Mo2WC3 (R32) / PET-MAD-S 1.6 (machine-learned potential) / shear modulus (Hill average): 177.2 GPa / Young's modulus (Hill average): 440.3 GPa / highest zone-centre vibration of the computed cell: 558.8 cm⁻¹ / energy of mixing from WC and MoC in the P-6m2 structure: 10.35 meV/atom / Poisson's ratio (Hill average): 0.242 / longitudinal speed of sound in a polycrystal: 6.909 km/s
GeSiN2O (Cm), neutral Si self-interstitial (Si_i), 30 atoms per supercell, pure elements as reference / GGA-PBE / defect formation energy: 3.34 eV
15R-zinc sulfide, (11-20) surface plane, film 3.8 angstroms in thickness / r²SCAN (remark: doubtful: it includes the strain energy of another functional's geometry) / surface energy: 0.44 J/m2
In2Al3P5 (Imm2), (100) surface, 8.0 Å film / GGA-PBEsol / ionization energy: 5.60 eV
SnGeBi4Te8 (C2/m), sheet, 1 layer / vdW-DF-C09 (remark: doubtful: it includes the strain energy of another functional's geometry) / energy of formation: -0.16 eV/atom
cobalt(II) selenide (P63/mmc), (10-10) surface plane, film 6.2 angstroms in thickness / GGA-PBE / density of states within about 0.2 eV of the Fermi level: 1.026 states/eV per atom
MoRu (P-6m2), (11-20) surface plane, film 9.6 angstroms in thickness / GGA-PBEsol / surface energy: 2.98 J/m2
FeB-type zirconium monosilicide, (100) surface plane, film 3.5 angstroms in thickness / GGA-PBEsol (remark: doubtful: it includes the strain energy of another functional's geometry) / surface energy: 2.62 J/m2
TaWMo, slab cut parallel to the (010) plane, thickness ≈ 14 Å, indices referred to the ordered cell / AM05 / density of states within about 0.2 eV of the Fermi level: 0.640 states/eV per atom
WC-type niobium nitride, (11-20) surface plane, film 8.9 angstroms in thickness / GGA-PBE / work function: 4.07 eV; vs observed: NbN (phase not stated): work function 3.92 eV
ordered Sc0.8In0.2N (R-3m), neutral missing N atom (VN) (site 3 of 3), 30 atoms per supercell, pure elements as reference / GGA-PBEsol / defect formation energy: 3.67 eV
Hf2TiC3 (P-3m1) / r²SCAN / lattice constant a: 3.216 Å / lattice constant c: 7.844 Å / density: 10.42 g/cm³ / mean distance to the nearest neighbour: 2.260 Å / shortest distance between two atoms: 2.227 Å
ordered Mg0.5Zn0.5O (P3m1), neutral missing Zn atom (VZn) (site 1 of 2), 32 atoms per supercell, pure elements as reference / GGA-PBE / defect formation energy: 5.35 eV
Pt2InAs (Pmn21) / MACE-MPA-0 (machine-learned potential) / shear modulus (Hill average): 33.07 GPa / Young's modulus (Hill average): 91.64 GPa
Sc2TiSiO7 (Cm) / GGA-PBE / lowest optical phonon at the zone centre (negative if imaginary): 143.3 cm⁻¹ / mean electronic relative permittivity: 4.103 / long-wavelength refractive index (mean over directions): 2.026
TiMoCo6 (P-6m2), neutral missing Co atom (VCo) (site 1 of 2), 24 atoms per supercell, pure elements as reference / SevenNet-l3i5 (machine-learned potential) / defect formation energy: 1.26 eV